Compound, Space group, System, Method, Remark, Highest zone-center phonon frequency [cm⁻¹]
Nb₂TiWC₄, P3m1, -, GGA-PBEsol, without LO-TO splitting, 701
C₂H₃AuClN, P2₁/m, at 0.5 GPa, SevenNet-l3i5+D3(BJ) (machine-learned potential), without LO-TO splitting, 3028
Mo₂W₂S₇Te, P3m1, -, GFN1-xTB (tight binding), doubtful: it relaxed to a cell whose proportions differ from the given one's by over 8%; without LO-TO splitting, 452
NaLuTe₂, P6₃/mmc, -, CAM-B3LYP+SOC, without LO-TO splitting, 173
Y₂Hf₃N₄, P3̄m1, -, PET-OMat-S (machine-learned potential), without LO-TO splitting, 529
MnFePd₃Ni₃, C2/m, -, GGA-PBEsol, without LO-TO splitting, 290
La₂FeIr₄Sn₃, P4̄m2, -, r²SCAN, without LO-TO splitting, 223
TiNi4Si5, P4/mmm, -, PET-OMat-S (machine-learned potential), without LO-TO splitting, 335